{"compound": "diffusion of the interstitial F along the Σ5 (310)[001] symmetric tilt grain boundary in CsCl-type RuAl", "method": "r²SCAN", "remark": "not checked against measurements", "[001] migration barrier [eV]": 0.29, "[13̄0] migration barrier [eV]": 2.57, "minimum migration barrier over directions, relative to the bulk value [eV]": 0.17, "migration barrier in the easiest direction minus the bulk's, plus the segregation energy [eV]": -2.45}
{"compound": "diffusion of the interstitial O along the (103)[010] symmetric tilt grain boundary in C11b MoSi2", "method": "RPBE", "remark": "not checked against measurements", "[010] migration barrier [eV]": 0.54, "[3̄01] migration barrier [eV]": 1.68, "minimum migration barrier over directions, relative to the bulk value [eV]": -0.27, "migration barrier in the easiest direction minus the bulk's, plus the segregation energy [eV]": -1.36}